Within r²SCAN, an In atom (bonded to 5 O; to 6 O without the defect; 2.55 Å from the defect) at an O vacancy holding two H (charge +2; as one H on metal and a hydroxyl; the missing O was bonded to 1 In and 2 Ga; nearest metals Ga at 1.8 Å, Ga at 1.9 Å, In at 2.5 Å, Ga at 3.2 Å and Ga at 3.6 Å) in amorphous indium-gallium oxide (1:5 In:Ga) (remark: not checked against measurements; a learned potential made the glass; without the cell's charged background, about 0.2 eV higher per unit of positive charge; with the core hole its sign may differ) is found to have an initial-state indium 1s core-electron binding energy minus its mean value in the film without defects of 0.28 eV and an initial-state ΔBE(In 1s) vs. the same atom without the defect of 0.42 eV.
Within r²SCAN, an In atom (bonded to 5 O; 3.75 Å from the defect) at an O vacancy (charge 0; the missing O was bonded to 3 In; nearest metals In at 1.6 Å, In at 1.7 Å, In at 2.0 Å and In at 3.8 Å) in amorphous indium-zinc oxide (5:1 In:Zn) (remark: not checked against measurements; a learned potential made the glass; with the core hole its sign may differ) is found to have an initial-state indium 1s core-electron binding energy minus its mean value in the film without defects of 0.28 eV and an initial-state ΔBE(In 1s) vs. the same atom without the defect of 0.10 eV.
An In atom (bonded to 6 O; 2.65 Å from the defect) at an O vacancy (charge +2; the missing O was bonded to 4 In; nearest metals In at 2.2 Å, In at 2.6 Å, In at 2.7 Å, In at 2.8 Å and In at 3.6 Å) in non-crystalline In₂O₃ was studied in r²SCAN (remark: not checked against measurements; a learned potential made the glass; includes a lasting rearrangement of the glass; without the cell's charged background, about 0.2 eV higher per unit of positive charge; with the core hole its sign may differ), where its initial-state indium 1s core-electron binding energy minus its mean value in the film without defects equals 0.19 eV and its initial-state ΔBE(In 1s) vs. the same atom without the defect equals 0.40 eV.
Within r²SCAN, an In atom (bonded to 6 O; 2.88 Å from the defect) at an O vacancy holding two H (charge +2; as one H on metal and a hydroxyl; the missing O was bonded to 2 In and 2 Zn; nearest metals In at 1.9 Å, Zn at 2.1 Å, Zn at 2.2 Å, In at 2.6 Å and Zn at 3.7 Å) in amorphous In-Ga-Zn oxide (In:Ga:Zn = 5:1:3) (remark: not checked against measurements; a learned potential made the glass; without the cell's charged background, about 0.2 eV higher per unit of positive charge; with the core hole its sign may differ) is found to have an initial-state indium 1s core-electron binding energy minus its mean value in the film without defects of 0.24 eV and an initial-state ΔBE(In 1s) vs. the same atom without the defect of 0.08 eV.
An In atom (bonded to 5 O; 2.41 Å from the defect) at interstitial H (charge -1; as a hydroxyl; nearest metals Ga at 2.4 Å, In at 2.4 Å, Ga at 2.5 Å, Zn at 2.6 Å and Ga at 2.7 Å) in amorphous indium gallium zinc oxide with an atomic ratio of In:Ga:Zn = 1:4:1 was studied in r²SCAN (remark: not checked against measurements; a learned potential made the glass; metals trap two of the electrons, and in HSE06 such forms are almost never as stable as charge +1; without the cell's charged background, about 0.2 eV higher per unit of positive charge; with the core hole its sign may differ), where its initial-state indium 1s core-electron binding energy minus its mean value in the film without defects equals -0.28 eV and its initial-state ΔBE(In 1s) vs. the same atom without the defect equals 0.07 eV.
An In atom (bonded to 5 O; 3.64 Å from the defect) at an O vacancy holding two H (charge +2; as one H on metal and a hydroxyl; the missing O was bonded to 2 In and 2 Ga; nearest metals Ga at 1.8 Å, In at 2.4 Å, Ga at 2.4 Å, In at 2.4 Å and Ga at 3.4 Å) in amorphous indium-gallium oxide (3:1 In:Ga) was studied in r²SCAN (remark: not checked against measurements; a learned potential made the glass; without the cell's charged background, about 0.2 eV higher per unit of positive charge; with the core hole its sign may differ), where its initial-state indium 1s core-electron binding energy minus its mean value in the film without defects equals -0.10 eV and its initial-state ΔBE(In 1s) vs. the same atom without the defect equals 0.16 eV.
An In atom (with a share of the trapped electrons; neighbours O at 2.14, 2.14, 2.22 and 2.52 Å; nearest metal Zn at 2.61 Å; 2.33 Å from the defect) at an O vacancy holding one H (charge -1; as H on metal; the missing O was bonded to 3 In; nearest metals In at 2.1 Å, In at 2.2 Å, In at 2.3 Å, Zn at 3.1 Å and Zn at 3.2 Å) in amorphous indium-zinc oxide (1:1 In:Zn) was studied in r²SCAN (remark: not checked against measurements; a learned potential made the glass; it may ionize in a larger cell; metals trap two of the electrons, and in HSE06 such forms are almost never as stable as charge +1; without the cell's charged background, about 0.2 eV higher per unit of positive charge; with the core hole its sign may differ), where its initial-state indium 1s core-electron binding energy minus its mean value in the film without defects equals 0.13 eV and its initial-state ΔBE(In 1s) vs. the same atom without the defect equals -0.22 eV.
Within r²SCAN, an In atom (bonded to 5 O; to 6 O without the defect; 2.73 Å from the defect) at an O vacancy (charge +2; the missing O was bonded to 2 In, 1 Ga and 1 Zn; nearest metals Ga at 1.6 Å, Zn at 1.9 Å, In at 2.5 Å, In at 2.7 Å and In at 3.3 Å) in amorphous In-Ga-Zn oxide (In:Ga:Zn = 2:1:2) (remark: not checked against measurements; a learned potential made the glass; includes a lasting rearrangement of the glass; without the cell's charged background, about 0.2 eV higher per unit of positive charge; with the core hole its sign may differ) is found to have an initial-state indium 1s core-electron binding energy minus its mean value in the film without defects of -0.02 eV and an initial-state ΔBE(In 1s) vs. the same atom without the defect of 0.18 eV.
An In atom (bonded to 6 O; 3.99 Å from the defect) at an O vacancy (charge 0; the missing O was bonded to 1 Ga and 3 Zn; nearest metals Ga at 1.6 Å, Zn at 1.7 Å, Zn at 1.9 Å, Zn at 2.4 Å and Zn at 3.4 Å) in amorphous indium gallium zinc oxide with an atomic ratio of In:Ga:Zn = 2:1:3 was studied in r²SCAN (remark: not checked against measurements; a learned potential made the glass; with the core hole its sign may differ), where its initial-state indium 1s core-electron binding energy minus its mean value in the film without defects equals 0.19 eV and its initial-state ΔBE(In 1s) vs. the same atom without the defect equals -0.01 eV.
An In atom (bonded to 5 O; to 6 O without the defect; 2.42 Å from the defect) at an O vacancy (charge 0; the missing O was bonded to 1 In, 1 Ga and 2 Zn; nearest metals Ga at 1.7 Å, Zn at 2.0 Å, In at 2.4 Å, Zn at 2.5 Å and Ga at 3.2 Å) in amorphous In-Ga-Zn oxide (In:Ga:Zn = 3:2:1) was studied in r²SCAN (remark: not checked against measurements; a learned potential made the glass; with the core hole its sign may differ), where its initial-state indium 1s core-electron binding energy minus its mean value in the film without defects equals -0.10 eV and its initial-state ΔBE(In 1s) vs. the same atom without the defect equals 0.20 eV.
Within r²SCAN, an In atom (bonded to 5 O; to 6 O without the defect; 2.81 Å from the defect) at an O vacancy with one H 2.6 Å away (charge -1; as H on metal; the missing O was bonded to 1 In, 1 Ga and 1 Zn; the metals nearest to the vacant site are In at 1.5 Å, Ga at 1.6 Å, Ga at 2.6 Å, Ga at 3.5 Å and Ga at 3.6 Å) in non-crystalline InGaZnO₄ (remark: not checked against measurements; a learned potential made the glass; the structure isn't a minimum in HSE06; metals trap two of the electrons, and in HSE06 such forms are almost never as stable as charge +1; without the cell's charged background, about 0.2 eV higher per unit of positive charge; with the core hole its sign may differ) is found to have an initial-state indium 1s core-electron binding energy minus its mean value in the film without defects of 0.36 eV and an initial-state ΔBE(In 1s) vs. the same atom without the defect of 0.32 eV.
Within r²SCAN, an In atom (bonded to 4 O; to 6 O without the defect; 2.56 Å from the defect) at an O vacancy (charge +2; the missing O was bonded to 3 In and 1 Ga; nearest metals Ga at 2.3 Å, In at 2.6 Å, In at 2.6 Å, In at 2.6 Å and Zn at 2.7 Å) in amorphous indium gallium zinc oxide with an atomic ratio of In:Ga:Zn = 4:1:1 (remark: not checked against measurements; a learned potential made the glass; without the cell's charged background, about 0.2 eV higher per unit of positive charge; with the core hole its sign may differ) is found to have an initial-state indium 1s core-electron binding energy minus its mean value in the film without defects of 0.02 eV and an initial-state ΔBE(In 1s) vs. the same atom without the defect of 0.35 eV.
Within r²SCAN, an In atom (bonded to 6 O; 3.67 Å from the defect) at interstitial H (charge +1; as a hydroxyl; nearest metals In at 2.6 Å, In at 2.6 Å, In at 2.6 Å, Ga at 2.7 Å and In at 2.8 Å) in amorphous indium gallium zinc oxide with an atomic ratio of In:Ga:Zn = 3:1:1 (remark: not checked against measurements; a learned potential made the glass; includes a lasting rearrangement of the glass; without the cell's charged background, about 0.2 eV higher per unit of positive charge; with the core hole its sign may differ) is found to have an initial-state indium 1s core-electron binding energy minus its mean value in the film without defects of -0.04 eV and an initial-state ΔBE(In 1s) vs. the same atom without the defect of -0.09 eV.
An In atom (bonded to 5 O and 1 H; to 6 O without the defect; 1.99 Å from the defect) at an O vacancy holding one H (charge -1; as H on metal; the missing O was bonded to 3 In and 1 Ga; nearest metals Ga at 1.8 Å, In at 2.2 Å, In at 2.4 Å, In at 2.7 Å and Ga at 2.8 Å) in amorphous indium-gallium oxide (1:2 In:Ga) was studied in r²SCAN (remark: not checked against measurements; a learned potential made the glass; metals trap two of the electrons, and in HSE06 such forms are almost never as stable as charge +1; includes a lasting rearrangement of the glass; without the cell's charged background, about 0.2 eV higher per unit of positive charge; with the core hole its sign may differ), where its initial-state indium 1s core-electron binding energy minus its mean value in the film without defects equals 0.37 eV and its initial-state ΔBE(In 1s) vs. the same atom without the defect equals 0.36 eV.
An In atom (bonded to 6 O; 2.90 Å from the defect) at an O vacancy with one H 2.4 Å away (charge -1; as H on metal; the missing O was bonded to 1 In and 2 Ga; the metals nearest to the vacant site are Ga at 1.3 Å, In at 1.9 Å, Ga at 2.2 Å, Ga at 3.6 Å and In at 3.6 Å) in amorphous indium-gallium oxide (1:1 In:Ga) was studied in r²SCAN (remark: not checked against measurements; a learned potential made the glass; metals trap two of the electrons, and in HSE06 such forms are almost never as stable as charge +1; without the cell's charged background, about 0.2 eV higher per unit of positive charge; with the core hole its sign may differ), where its initial-state indium 1s core-electron binding energy minus its mean value in the film without defects equals -0.12 eV and its initial-state ΔBE(In 1s) vs. the same atom without the defect equals -0.10 eV.
Within r²SCAN, an In atom (bonded to 5 O; 3.40 Å from the defect) at an O vacancy (charge +2; the missing O was bonded to 3 In; nearest metals In at 2.0 Å, In at 2.0 Å, In at 2.2 Å, In at 3.4 Å and In at 3.4 Å) in amorphous In-Zn oxide (In:Zn = 2:1) (remark: not checked against measurements; a learned potential made the glass; without the cell's charged background, about 0.2 eV higher per unit of positive charge; with the core hole its sign may differ) is found to have an initial-state indium 1s core-electron binding energy minus its mean value in the film without defects of 0.00 eV and an initial-state ΔBE(In 1s) vs. the same atom without the defect of -0.09 eV.
Within r²SCAN, an In atom (bonded to 6 O; 2.60 Å from the defect) at interstitial H (charge +1; as a hydroxyl; nearest metals In at 2.5 Å, In at 2.6 Å, In at 2.8 Å, In at 2.9 Å and Ga at 3.1 Å) in amorphous In-Ga-Zn oxide (In:Ga:Zn = 2:3:1) (remark: not checked against measurements; a learned potential made the glass; without the cell's charged background, about 0.2 eV higher per unit of positive charge; with the core hole its sign may differ) is found to have an initial-state indium 1s core-electron binding energy minus its mean value in the film without defects of 0.12 eV and an initial-state ΔBE(In 1s) vs. the same atom without the defect of 0.32 eV.
An In atom (bonded to 6 O; 3.73 Å from the defect) at an O vacancy (charge 0; the missing O was bonded to 1 In and 2 Ga; nearest metals In at 1.8 Å, Ga at 1.8 Å, Ga at 2.7 Å, Ga at 3.0 Å and In at 3.6 Å) in amorphous In-Ga oxide (In:Ga = 2:1) was studied in r²SCAN (remark: not checked against measurements; a learned potential made the glass; the structure isn't a minimum in HSE06; it may ionize in a larger cell; with the core hole its sign may differ), where its initial-state indium 1s core-electron binding energy minus its mean value in the film without defects equals 0.06 eV and its initial-state ΔBE(In 1s) vs. the same atom without the defect equals 0.12 eV.
An In atom (bonded to 5 O; 2.94 Å from the defect) at an O vacancy (charge 0; the missing O was bonded to 2 In and 2 Zn; nearest metals Zn at 1.7 Å, In at 1.9 Å, In at 2.3 Å, Zn at 2.3 Å and Zn at 2.9 Å) in amorphous In-Zn oxide (In:Zn = 1:5) was studied in r²SCAN (remark: not checked against measurements; a learned potential made the glass; it may ionize in a larger cell; with the core hole its sign may differ), where its initial-state indium 1s core-electron binding energy minus its mean value in the film without defects equals 0.32 eV and its initial-state ΔBE(In 1s) vs. the same atom without the defect equals 0.06 eV.
An In atom (bonded to 5 O; to 6 O without the defect; 2.06 Å from the defect) at an O vacancy (charge 0; the missing O was bonded to 1 In and 2 Zn; nearest metals Zn at 1.6 Å, Zn at 1.6 Å, In at 2.1 Å, Zn at 2.8 Å and In at 3.0 Å) in amorphous In-Ga-Zn oxide (In:Ga:Zn = 1:1:2) was studied in r²SCAN (remark: not checked against measurements; a learned potential made the glass; with the core hole its sign may differ), where its initial-state indium 1s core-electron binding energy minus its mean value in the film without defects equals 0.09 eV and its initial-state ΔBE(In 1s) vs. the same atom without the defect equals 0.40 eV.
Within r²SCAN, an In atom (bonded to 4 O; to 5 O without the defect; 2.14 Å from the defect) at an O vacancy (charge 0; the missing O was bonded to 1 In and 3 Zn; nearest metals Zn at 1.5 Å, Zn at 1.5 Å, In at 2.1 Å, Zn at 2.5 Å and Zn at 3.0 Å) in amorphous indium-zinc oxide (1:3 In:Zn) (remark: not checked against measurements; a learned potential made the glass; it may ionize in a larger cell; with the core hole its sign may differ) is found to have an initial-state indium 1s core-electron binding energy minus its mean value in the film without defects of 0.08 eV and an initial-state ΔBE(In 1s) vs. the same atom without the defect of 0.42 eV.
An In atom (bonded to 5 O; to 6 O without the defect; 2.49 Å from the defect) at an O vacancy (charge +2; the missing O was bonded to 2 In and 2 Zn; nearest metals Zn at 2.2 Å, In at 2.5 Å, Zn at 2.6 Å, In at 2.6 Å and Zn at 3.3 Å) in amorphous In-Zn oxide (In:Zn = 1:2) was studied in r²SCAN (remark: not checked against measurements; a learned potential made the glass; without the cell's charged background, about 0.2 eV higher per unit of positive charge; with the core hole its sign may differ), where its initial-state indium 1s core-electron binding energy minus its mean value in the film without defects equals 0.26 eV and its initial-state ΔBE(In 1s) vs. the same atom without the defect equals 0.29 eV.
An In atom (with a share of the trapped electrons; neighbours O at 2.25, 2.26, 2.26 and 2.36 Å; nearest metal Zn at 3.04 Å; 1.9 Å from the defect) at an O vacancy with one H 2.6 Å away (charge -1; as H on metal; the missing O was bonded to 3 In; the metals nearest to the vacant site are In at 1.9 Å, In at 2.2 Å, In at 2.3 Å, In at 2.9 Å and Zn at 3.2 Å) in amorphous In-Ga-Zn oxide (In:Ga:Zn = 10:1:1) was studied in r²SCAN (remark: not checked against measurements; a learned potential made the glass; it may ionize in a larger cell; metals trap two of the electrons, and in HSE06 such forms are almost never as stable as charge +1; without the cell's charged background, about 0.2 eV higher per unit of positive charge; with the core hole its sign may differ), where its initial-state indium 1s core-electron binding energy minus its mean value in the film without defects equals 0.59 eV and its initial-state ΔBE(In 1s) vs. the same atom without the defect equals 0.20 eV.
An In atom (with a share of the trapped electrons; neighbours O at 2.18, 2.19, 2.20 and 2.30 Å; nearest metal In at 3.03 Å; 1.41 Å from the defect) at an O vacancy with one H 3.4 Å away (charge -1; as H on metal; the missing O was bonded to 1 In, 1 Ga and 2 Zn; the metals nearest to the vacant site are In at 1.4 Å, In at 2.1 Å, In at 2.1 Å, Zn at 3.0 Å and Ga at 3.4 Å) in amorphous In-Ga-Zn oxide (In:Ga:Zn = 4:2:3) was studied in r²SCAN (remark: not checked against measurements; a learned potential made the glass; metals trap two of the electrons, and in HSE06 such forms are almost never as stable as charge +1; without the cell's charged background, about 0.2 eV higher per unit of positive charge; with the core hole its sign may differ), where its initial-state indium 1s core-electron binding energy minus its mean value in the film without defects equals 0.22 eV and its initial-state ΔBE(In 1s) vs. the same atom without the defect equals 0.41 eV.